Computed values

- aqueous conversion of [Al(C3H7NO2)(OH)(H2O)4]²⁺ (octahedral, singlet, ligand bound by 1 carboxyl O, protonated at amine N) to [Al(C3H6NO2)(H2O)4]²⁺ (octahedral, singlet, ligand bound by 1 amine N and 1 carboxyl O), balanced by liquid water; ligand, in any protonation state: L-alaninate: ωB97M-V/SMD//B3LYP-D4 with no outer waters (remark: not checked against measurements) standard Gibbs energy change at 25 °C -3.6 kJ/mol